Computed values

DFT (r2SCAN) gives an Al-on-Bi substitution in trigonal Bi₂SrO₆ in P3̄1m, trigonal (1 in 6) a net spin moment of the cell of 2 μB and a largest spin moment on one atom of 0.292 μB.
DFT-PBEsol predicts that a Cu-on-Co substitution in trigonal CoRu₅ in P3̄m1, trigonal (25% Cu) (remark: doubtful) has a net spin moment of the cell of 3.492 μB.
DFT (LDA) gives a neutral Cr vacancy in rhombohedral CrS₂ (chromium disulfide) in R3m, rhombohedral (48-atom cell) a net spin moment of the cell of 3.998 μB and a largest spin moment on one atom of 0.545 μB.
DFT (r2SCAN) gives a Si-on-Sb substitution (site 1 of 4) in rhombohedral Al₇P₂AsSb₄ in R3m, rhombohedral (1 in 16) (remark: doubtful: the moment doesn't fit the electron count, so bands are partly filled on this k-mesh) a net spin moment of the cell of 0.553 μB and a largest spin moment on one atom of 0.051 μB.